First-principles data

Task: estimate the PBEsol on HSE06 geometries result for Ti on Si's site next to a vacancy of C in 4H-SiC in P63mc (4H polytype, charge -1, spin 1/2, on the hexagonal site of C and the quasi-cubic site of Si, about Cs symmetry, nucleus: Ti with 3 C at 2.07 to 2.19 Å and 1 Si at 2.63 Å, part of the defect and with the most spin) (remark: not checked against measurements).
Answer: e²qQ/h of ⁴⁷Ti -6.09 MHz

Task: estimate the HSE06 result for Ti on the Hf site paired with an O vacancy in monoclinic HfO₂ (charge +1, spin 1/2, on the O site with 3 Hf at a mean 2.08 Å, about C1 symmetry, nucleus: Ti with 6 O at 1.96 to 2.28 Å, part of the defect and with the most spin) (remark: not checked against measurements).
Answer: e²qQ/h of ⁴⁷Ti -42.0 MHz and asymmetry of the EFG tensor 0.56